PBEsol gives BiLi2TlCl6 in R-3 (at 1 GPa) a calculated band gap of 3.05 eV.

HISS gives Mn2Au5Si in Pbam a calculated band gap of 0.00 eV.

MS1 gives layered perovskite RuSr2O4 in I4/mmm (at 5 GPa) a calculated band gap of 0.00 eV.

HSE06+D3(BJ) predicts that C4H20Cl6Ir2O6 in P-1 has a calculated band gap of 3.75 eV.

HSE06+D3 gives Sc4Se3Te3 in R-3m a calculated band gap of 1.08 eV.

LDA predicts that HfCs2ClBr5 in I4mm has a calculated band gap of 3.07 eV.

HSE06 predicts that BiSbTe in Pnma has a calculated band gap of 0.34 eV.

HSE06 gives NaGaSb in C2/m (on the lattice of NaGaAs) a calculated band gap of 0.49 eV.

HSE06+D3 predicts that Ge2S3H2 in R-3 (+1.5% biaxial strain in the (0001) plane, other dimensions held) has a calculated band gap of 3.74 eV.

HSE06 predicts that Hf2BiKO6 in R3 has a calculated band gap of 4.95 eV.

HSEsol gives Cr2CuS4 in Fd-3m (started as I41/amd) a calculated band gap of 0.00 eV. Experiment gives it a band gap of 0 eV (spinel, metallic, no gap).

mTASK gives Ga7AlTe3Se5 in P3m1 a calculated band gap of 1.83 eV.